Formula & Space group & Case & Functional & Remark & Result \\
\hline
Ta$_{2}$Nb$_{4}$C$_{3}$ & P$\bar{3}$m1 & +1.5% [1$\bar{1}$00] uniaxial strain, lateral dimensions fixed & DFT-PBE & doubtful & density of states N(E) averaged over approximately E$_{F}$ ± 0.2 eV 0.340 states/eV per atom \\
SnTaS$_{4}$ & P3m1 & - & PBE+D3(BJ) & - & density of states N(E) averaged over approximately E$_{F}$ ± 0.2 eV 0.323 states/eV per atom \\
Rh$_{2}$CdSn & Fm$\bar{3}$m & at 7.5 GPa & DFT-PBEsol & - & density of states N(E) averaged over approximately E$_{F}$ ± 0.2 eV 0.586 states/eV per atom; Fermi-surface average of v$_{F}$ 3.900 10⁵ m/s \\
MoOS & P4/nmm & - & DFT (r2SCAN) & doubtful: it relaxed to a cell whose proportions differ from the given one's by over 8% & density of states N(E) averaged over approximately E$_{F}$ ± 0.2 eV 0.513 states/eV per atom \\
Nb3Mo3Al2 & Pmm2 & - & DFT (LDA) & - & density of states N(E) averaged over approximately E$_{F}$ ± 0.2 eV 0.879 states/eV per atom \\
FeAg & R-3m & +0.8% biaxial strain in the (10-10) plane & DFT-PBE & - & density of states N(E) averaged over approximately E$_{F}$ ± 0.2 eV 0.914 states/eV per atom; Fermi-surface average of v$_{F}$ 3.830 10⁵ m/s; electron spin polarization in an energy window around E$_{F}$ -67.80 %; largest on-site spin moment 2.838 Bohr magnetons; E$_{strained}$ − E$_{unstrained}$ 1.083 meV/atom; average in-plane normal stress (+ tensile, − compressive) 1.444 GPa \\
Fe$_{6}$CoPt & P4/mmm & under biaxial strain of +1.6% in the (100) plane & PW91 & - & density of states N(E) averaged over approximately E$_{F}$ ± 0.2 eV 0.639 states/eV per atom; electron spin polarization in an energy window around E$_{F}$ -39.46 %; largest on-site spin moment 2.754 Bohr magnetons \\
GaAlNSb & R3m & - & vdW-DF-cx & - & density of states N(E) averaged over approximately E$_{F}$ ± 0.2 eV 0.244 states/eV per atom \\